First-principles data

Rh4SrP3 (space group #123) by HSEsol → density of states within about 0.2 eV of the Fermi energy 0.239 states/eV per atom